compound & system & functional & remark & result \\
\hline
bare Pt(111) surface & one impact of a neutral 6.8 eV Xe atom, incident angle 45° (0° = normal), undeflected path 1.61 Å from one Pt and 0.84 Å from a second, both in the top layer, sample at 0 K, depths referenced to the topmost host atom, negative outward & r²SCAN molecular dynamics & one trajectory, not a mean & total kinetic energy of the slab atoms after 1.3 fs 0.00 eV; total kinetic energy of the slab atoms after 24 fs 0.00 eV; total kinetic energy of the slab atoms after 44.4 fs 0.00 eV; total kinetic energy of the slab atoms after 64.9 fs 0.00 eV; total kinetic energy of the slab atoms after 85.6 fs 0.01 eV; total kinetic energy of the slab atoms after 108.6 fs 0.52 eV \\
bare Cu(111) surface & one impact of a neutral 35 eV Ar atom, perpendicular impact on a slab at 0 K, lateral offsets of 0.71 and 1.90 Å from two uppermost Cu atoms, depth positive below the highest host atom and negative above & r²SCAN molecular dynamics & one trajectory, not a mean & total kinetic energy of the slab atoms after 160.3 fs 8.37 eV \\
Cl-modified Si(100) (10.2 Cl nm⁻² added to the bare p(2×2) buckled-dimer reconstruction) & one impact of a neutral 25 eV Ar atom, incident along the normal, aimed at a point 0.1 Å from the middle of the widest gap between the top atoms, on a line that passes 0.29 Å from Cl 1.1 Å below the top and 0.60 Å from Si 3.0 Å below the top, slab at 0 K, depths below the host's highest atom, negative above it & r²SCAN molecular dynamics & one trajectory, not a mean & total kinetic energy of the slab atoms after 350.9 fs 6.64 eV; total kinetic energy of the slab atoms after 434.9 fs 6.60 eV \\
bare W(100) surface & one impact of a neutral 25 eV He atom, normal impact, in-plane distance from the aim point 0.70 Å for outermost-layer W and 1.64 Å for W at depth 1.5 Å, sample at 0 K, depths referenced to the topmost host atom, negative outward & r²SCAN molecular dynamics & one trajectory, not a mean & total kinetic energy of the slab atoms after 10.8 fs 0.80 eV; total kinetic energy of the slab atoms after 12.8 fs 0.85 eV; total kinetic energy of the slab atoms after 19 fs 0.86 eV; total kinetic energy of the slab atoms after 25 fs 0.79 eV; total kinetic energy of the slab atoms after 31.1 fs 0.76 eV; total kinetic energy of the slab atoms after 36.9 fs 0.62 eV \\
graphite(0001) surface & one impact of a neutral 14 eV Ar atom, incident angle 45° (0° = normal), undeflected path 1.42 Å from one C and 0.43 Å from a second, both in the top layer, sample at 0 K, depths referenced to the topmost host atom, negative outward & r²SCAN molecular dynamics & one trajectory, not a mean & total kinetic energy of the slab atoms after 47.4 fs 3.39 eV; total kinetic energy of the slab atoms after 59.7 fs 3.32 eV; total kinetic energy of the slab atoms after 71.8 fs 3.58 eV; total kinetic energy of the slab atoms after 83.9 fs 3.71 eV; total kinetic energy of the slab atoms after 107.9 fs 2.80 eV; total kinetic energy of the slab atoms after 119.9 fs 2.93 eV \\
fluorinated (-111)-oriented surface of monoclinic-phase HfO$_2$ with fluorine at 18.3 atoms per square nanometre & one impact of a neutral 35 eV Ar atom, incidence ⊥ surface, F 1.14 Å off the incident axis at height 1.0 Å, Hf 1.30 Å off it at depth 0.5 Å, slab T = 0 K, depth from the top host atom (+ below, − above) & r²SCAN molecular dynamics & one trajectory, not a mean & total kinetic energy of the slab atoms after 1 fs 0.00 eV; total kinetic energy of the slab atoms after 6 fs 0.00 eV; total kinetic energy of the slab atoms after 11 fs 0.03 eV; total kinetic energy of the slab atoms after 16.3 fs 1.10 eV; total kinetic energy of the slab atoms after 18.5 fs 2.98 eV; total kinetic energy of the slab atoms after 22.2 fs 6.84 eV \\